| Crystal | Symmetry | Case | Method | Remark | Result |
|---|---|---|---|---|---|
| Si(001)-(2×1) slab with the remaining surface sites passivated by hydrogen | - | band of the scissor of SiH2 bonded to C and Ge (one mode per cell) at the reacting site after the step SiH3CH3(g) → SiH2CH3* + H* (at the two atoms of one dimer (bare Ge and bare Ge)), A_cell = 2.4 nm² | rev-vdW-DF2 | the product may have lower forms | wave number (harmonic) 905 cm-1 |
| quartz (silica) | P3₂21 | Sn–O defect pair (Sn_Si–Oᵢ), charge +2, C1 symmetry, local vibrational mode: the only one, mainly a stretch of O-O | RPBE at r2SCAN's lattice | its lab check passed, but had no case like this | wave number within the harmonic approximation 1361 cm-1 |